First-principles data

Compound & System & Functional & Remark & Combined formation (lowest) and long-range migration energy, E_f + Eb, in the +1 charge state [eV] \\
\hline
interstitial H in amorphous InGaZnO4 (cooling rate of 270 × 10¹² K/s) & sample average, EF set to the CBM, μ = ½E(H2) & HSE06 (relaxed in HSE06) & a learned potential made the glass; the activation energy is too high, to judge by measurements & 0.29 \\